Calculated properties

Task: estimate the the study of adsorption in HSE06+D4 (starting from r2SCAN's structures) result for epsilon-Lu2S3(01-12).
Answer: ΔE_ads(CO) at the HSE06-D4 level -0.61 eV